First-principles data

| Compound | Symmetry | System | Method | Result |
|---|---|---|---|---|
| RbMgBiCl6 | P312 | neutral Li_i center, 27-atom supercell | r²SCAN | net spin magnetisation per cell 1 μB; highest spin magnetic moment among all atomic sites 0.444 μB |
| Y2RhPt5 | Pbam | neutral Pt_Y center, 32-atom supercell | GGA-PBEsol | electronic density of states near the Fermi level (within about 0.4 eV) 0.823 states/eV per atom |